When the neutral point defect Nb_Bi in tetragonal BiNbO4 (bismuth niobate) in I41/a (simulation box of 24 atoms) is calculated with PBEsol+DMFT, the maximum long-time d-shell magnetic moment in the paramagnetic phase is 1.765 Bohr magnetons and the instantaneous d-shell moment (maximum over sites) is 2.051 Bohr magnetons.
We ran PBEsol+DMFT on RuO2 in Pa-3 and found that its maximum long-time d-shell magnetic moment in the paramagnetic phase is 0.527 Bohr magnetons and its instantaneous d-shell moment (maximum over sites) is 1.677 Bohr magnetons.
We ran PBEsol+DMFT on the point defect Bi_Ni in tetragonal Rh2NiS4 in I41/amd (1/4 substitution) and found that its maximum long-time d-shell magnetic moment in the paramagnetic phase is 0.280 Bohr magnetons and its instantaneous d-shell moment (maximum over sites) is 1.210 Bohr magnetons.
We ran PBEsol+DMFT on the (11-20) surface of hexagonal W2VCN2 in P-6m2 (slab thickness = 5.7 Å) and found that its maximum long-time d-shell magnetic moment in the paramagnetic phase is 0.350 Bohr magnetons, its instantaneous d-shell moment (maximum over sites) is 1.780 Bohr magnetons and its quasiparticle mass enhancement is 1.133.
We ran PBEsol+DMFT on cubic NiFe3N in Pm-3m and found that its maximum long-time d-shell magnetic moment in the paramagnetic phase is 1.728 Bohr magnetons, its instantaneous d-shell moment (maximum over sites) is 2.346 Bohr magnetons and its quasiparticle mass enhancement is 3.935.
We ran PBEsol+DMFT on the point defect Br_B (6-fold site) in hexagonal Ru2B3 in P63/mmc (1/24 substitution) and found that its maximum long-time d-shell magnetic moment in the paramagnetic phase is 0.119 Bohr magnetons and its instantaneous d-shell moment (maximum over sites) is 1.525 Bohr magnetons.
We ran PBEsol+DMFT on gamma′-tetracobalt nitride and found that its maximum long-time d-shell magnetic moment in the paramagnetic phase is 1.684 Bohr magnetons and its instantaneous d-shell moment (maximum over sites) is 1.899 Bohr magnetons.
When the (100) surface of CaPdMnGe2 in I-4m2 (4.1 Å film) is calculated with PBEsol+DMFT, the maximum long-time d-shell magnetic moment in the paramagnetic phase is 3.808 Bohr magnetons and the instantaneous d-shell moment (maximum over sites) is 3.891 Bohr magnetons.
When the point defect Mo_V in tetragonal VTi2CN2 in I4/mmm (1/5 substitution) is calculated with PBEsol+DMFT, the maximum long-time d-shell magnetic moment in the paramagnetic phase is 0.323 Bohr magnetons and the instantaneous d-shell moment (maximum over sites) is 1.793 Bohr magnetons.
We ran PBEsol+DMFT on trigonal CoIrSrO6 in P312 and found that its maximum long-time d-shell magnetic moment in the paramagnetic phase is 0.057 Bohr magnetons and its instantaneous d-shell moment (maximum over sites) is 1.276 Bohr magnetons.
We ran PBEsol+DMFT on tetragonal RhIrFeV in I-4m2 and found that its maximum long-time d-shell magnetic moment in the paramagnetic phase is 1.566 Bohr magnetons and its instantaneous d-shell moment (maximum over sites) is 2.276 Bohr magnetons.
We ran PBEsol+DMFT on the point defect W_Ta in hexagonal MnTaGe in P-62m (1/9 substitution) and found that its maximum long-time d-shell magnetic moment in the paramagnetic phase is 1.288 Bohr magnetons and its instantaneous d-shell moment (maximum over sites) is 2.318 Bohr magnetons.